Calculated properties

When a nanosheet of ordered Sn0.5Ge0.5Se (P2_1/m) (1 ML) is calculated with HSE06@PBE, the calculated VBM–CBM gap is 1.23 eV.
When Pb3Cd3SeS2Te3 (Cm) is calculated with DFT (PBE), the calculated VBM–CBM gap is 0.27 eV.
When Ti2NbMoSi8 (C222) is calculated with DFT (PBE), the calculated VBM–CBM gap is 0.00 eV.
We ran LAK on Cu2FI (P3m1) and found that its calculated VBM–CBM gap is 0.25 eV.
When the (0001) facet of Al2S3 (aluminum sulfide) (R-3c) (film thickness 8.2 Å) is calculated with WC, the calculated VBM–CBM gap is 2.38 eV. In the lab, bulk Al2S3 (wurtzite) shows a band gap of 4.1 eV (298 K).
When ordered W0.5Mo0.5O3 (Amm2) is calculated with HSE06@PBE, the calculated VBM–CBM gap is 1.81 eV.
When the (11-20) facet of K2PtSi2 (P-3m1) (film thickness 8.6 Å) is calculated with HSE06 hybrid DFT (remark: doubtful: the cells may differ in a second way, such as a distortion that only some of them made, so their differences needn't come from the stated change), the calculated VBM–CBM gap is 0.19 eV.
When YTaO4 (yttrium tantalate) (P2_1/c) is calculated with HSE06@PBE, the calculated VBM–CBM gap is 4.65 eV. As measured, YTaO4 (phase not stated) has an optical gap of 5.1 eV (undoped, absorption and luminescence spectra).
When the (010) facet of monoclinic hafnium oxide (P2_1/c) (film thickness 5.2 Å) is calculated with DFT (PBE) (remark: doubtful: the cell's symmetry or starting geometry may have kept it from a lower structure), the calculated VBM–CBM gap is 1.90 eV. Measurements on bulk HfO2 (monoclinic, P21/c) find a band gap of 6.0 eV (approximate).
When the (010) facet of scotlandite (lead sulfite) (film thickness 8.0 Å) is calculated with HSE06@PBE, the calculated VBM–CBM gap is 3.72 eV.
When a nanosheet of SnSe2 (tin diselenide) is calculated with DFT (PBE), the calculated VBM–CBM gap is 0.80 eV.
We ran HSE06@PBE on the (010) facet of ordered Ge0.5Si0.5O2 (Pc) (film thickness 14.1 Å) and found that its calculated VBM–CBM gap is 4.90 eV.
We ran HSE06@PBE on the (0001) surface of beta-Si3N4 (P63/m) (4.4 Å film) and found that its calculated VBM–CBM gap is 2.66 eV. In the lab, bulk Si3N4 (amorphous) shows a band gap of 5.0 eV (298 K).
We ran DFT (PBE) on the (010) facet of BaSnO2 (P2_1/c) (film thickness 10.9 Å) and found that its calculated VBM–CBM gap is 2.22 eV.
We ran RPBE on the (100) facet of ordered NiGe0.5Si0.5 (P2_1) (film thickness 13.6 Å) and found that its calculated VBM–CBM gap is 0.00 eV.
When a nanosheet of ordered GaSe0.5S0.5 (P6_3mc) (N = 4 layers) is calculated with PBE+D3(BJ), the calculated VBM–CBM gap is 1.21 eV.